DFT results

crystal & space group & case & method & remark & result \\
\hline
tantalum heminitride & P-31m & B at a vacancy trap on the Ta sublattice, B coordinated by 5 Ta and 2 N & r2SCAN & - & q_Bader(B) -1.22 e; QTAIM atomic basin volume of B 12.0 Å^3 \\
tungsten mononitride & Pm-3m & B at a vacancy trap on the W sublattice, B coordinated by 3 N & r2SCAN & - & q_Bader(B) 2.19 e; QTAIM atomic basin volume of B 2.0 Å^3 \\
h-boron nitride & - & N-Si pair (NB–SiB), at the measured lattice, charge +1, atom: B with 3 N at 1.42 to 1.54 Å, 2.7 Å from the defect & r2SCAN & - & ground-state Bader charge of B 2.21 e; change in B Bader charge relative to the perfect crystal -0.01 e \\
boron interstitial in amorphous Ti42Si8N50 & - & geometry-optimized from the largest cavities, site average & r2SCAN & a learned potential made the glass & Bader charge of B at the transition state of the easiest hop 0.61 e; V_B(B) at the TS of the lowest-E_a hop 8.6 Å^3; magnetic moment of B at the saddle point of the jump with the lowest migration barrier 0 Bohr magnetons; d_NN(B) at the saddle point of the lowest-barrier hop 1.52 Å \\